Bi4Ir4Se3S [No. 146] by DFT-PBEsol => calculated smallest direct gap 0.969 eV
Ba6MgZnS8 [R32] by hybrid DFT (HSE06) => calculated smallest direct gap 3.044 eV